Simulation summary

Formula; System; Theory; Remark; Vertical position of Ir above the clean surface's outermost atoms [Å]; Displacement Δr of Ir from its nominal lattice site [Å]; Closest iridium–silicon contact distance [Å]; Closest iridium–titanium contact distance [Å]; Atoms-in-molecules (AIM) charge of iridium [e]; Maximal displacement magnitude among host atoms [Å]
Ir_Si defect in the terminating Si plane of the C54 TiSi2(111) surface; a < b < c setting; rev-vdW-DF2; the clean surface is partly reconstructed; -0.20; 0.27; 2.27; 2.53; -1.64; 0.34